Computed values

crystal  space group  system  theory  E_vac − E_F [eV]
ThNb3O6  P6322  (11-22) surface  r²SCAN  3.25